| Formula | Case | Theory | Result |
|---|---|---|---|
| gaseous Ga(OAc)2⁺ | singlet, cation of: bis(acetato)gallium | ωB97X-D3(BJ) | centre-to-ligand Ga–O distance 1.902 Å; smallest angle between two Ga–O bonds at the same Ga atom 69 deg; max. bond angle O-Ga-O 133 deg |
| the second transition state in the aqueous cleavage of the Ga-O bond of [Ga(OH)3-OSi(OH)3]⁻ (a cluster model of a silicate of Ga) by H3PO4 | 3 further explicit waters, etchant at 1 mol/L, a path on which the metal first binds the new group; at this point: H transfer | B3LYP-D4/C-PCM | length of the Ga–O bond to the leaving group 2.005 Å; magnitude of the unstable-mode frequency 563 cm^-1 |
| second intermediate species formed when an aqueous HF₂⁻ ion breaks the gallium–oxygen bond of the Ga₂O₃ model compound Ga(OH)₂(H₂O)-OGa(OH)₂(H₂O) | 3 further explicit waters, etchant at 1 mol/L, a path on which the metal first binds the new group; at this point: with the bond whole and a new group other than water on the metal | B3LYP-D4/C-PCM | length of the Ga–O bond to the leaving group 1.930 Å |
| intermediate in the aqueous cleavage of the Ga-O bond of Ga(OH)2(H2O)-OIn(OH)2(H2O) (a cluster model of an oxide of In, Ga, Zn or Sn, such as IGZO or ITO) by H2O2 (keeping its O-O bond) | 3 further explicit waters, etchant at 1 mol/L, a path on which the metal first binds the new group; at this point: with the bond whole and a new group other than water on the metal | B3LYP-D4/C-PCM | length of the Ga–O bond to the leaving group 1.898 Å |